When VSi2O6 in P-1 (bands: r2scan) is calculated with r2SCAN meta-GGA, the energy width W of the d bands nearest the Fermi level is 0.51 eV, the dominant hopping parameter t for the frontier d bands is 0.127 eV and the spread of the on-site energies of the frontier d orbitals is 0.00 eV.